DFT results

1. LiSiN [Cmcm, no. 63]: r2SCAN+rVV10 ΔEf -0.86 eV atom⁻¹
2. NaU2Br6 [P-3]: r2SCAN+rVV10 ΔEf -1.61 eV atom⁻¹
3. HgSrO2 [Pnnm, no. 58]: r2SCAN ΔEf -1.78 eV atom⁻¹
4. Ni2Al2Si3 [I4/mmm]: r2SCAN ΔEf -0.37 eV atom⁻¹
5. LiBN2H6 [P1]: HSE06 ΔEf -0.46 eV atom⁻¹
6. Al2Tc2MoGe4 [I4mm, no. 107]: r2SCAN ΔEf -0.32 eV atom⁻¹
7. Al5Mn8Nb3 [I4/mmm, no. 139]: r2SCAN ΔEf -0.25 eV atom⁻¹
8. LiAlS2 [Pmc21]: HSE06 ΔEf -1.42 eV atom⁻¹
9. CdPbOCl2 [P21/c, no. 14]: r2SCAN ΔEf -1.39 eV atom⁻¹
10. MgH2P2O5 [Pm, no. 6]: PBE ΔEf -1.83 eV atom⁻¹
11. FeNa2TeO6 [C2, no. 5]: r2SCAN+U ΔEf -1.55 eV atom⁻¹
12. PdNa2H3 [Fmm2, no. 42]: HSE06 ΔEf -0.31 eV atom⁻¹
13. SnTi3B4 [R-3m, no. 166]: r2SCAN ΔEf -0.88 eV atom⁻¹
14. W3Ta [P4/mmm, no. 123]: PBE ΔEf -0.09 eV atom⁻¹
15. YLiSiSe4 [Pnma, no. 62]: r2SCAN+rVV10 ΔEf -1.30 eV atom⁻¹
16. Rh3YB2 [P6/mmm, no. 191]: r2SCAN ΔEf -0.77 eV atom⁻¹
17. RhLi3 [Fm-3m, no. 225]: r2SCAN ΔEf 0.00 eV atom⁻¹
18. TiFeSb [F-43m]: r2SCAN ΔEf -0.36 eV atom⁻¹
19. NbTiSe4 [R3m, no. 160]: r2SCAN+rVV10 ΔEf -1.15 eV atom⁻¹
20. Fe8Ba3Ge3As5 [Amm2, no. 38]: r2SCAN ΔEf -0.38 eV atom⁻¹
21. AlOBr [Pca21]: PBE ΔEf -2.15 eV atom⁻¹
22. BiCs2Cl6 [Fm-3m, no. 225]: r2SCAN+U ΔEf -1.59 eV atom⁻¹
23. ZrICl [R3m, no. 160]: r2SCAN ΔEf -1.41 eV atom⁻¹
24. NiMn4O8 [R-3m]: r2SCAN+rVV10 ΔEf -1.91 eV atom⁻¹